Simulation summary

1. gallium zinc oxide (amorphous, 5 Ga per 1 Zn), 102 O atoms, quenched sample no. 3, free of defects: r2SCAN (remark: not checked against measurements; a learned potential made the glass) SD over atoms of the O 1s chemical shift (initial state) 0.39 eV, minimum initial-state O 1s binding energy shift relative to the mean -0.99 eV, maximum initial-state O 1s binding-energy shift relative to the mean over these atoms 0.97 eV
2. amorphous mixed oxide of indium, gallium and zinc in the atomic proportions 10:1:1, 105 O atoms, quenched sample no. 6, free of defects: r2SCAN (remark: not checked against measurements; a learned potential made the glass) SD over atoms of the O 1s chemical shift (initial state) 0.33 eV, minimum initial-state O 1s binding energy shift relative to the mean -0.77 eV, maximum initial-state O 1s binding-energy shift relative to the mean over these atoms 0.90 eV